## Mg₃ZnSe₂Te₂ [Pmm2]
HSE06 results
average volume per atom: 28.9 Å3/atom

## LiLa₂AuO₂TeS [Pm], 2 + 2 superlattice
MACE-MPA-0+D3(BJ) (machine-learned potential) results
average volume per atom: 19.1 Å3/atom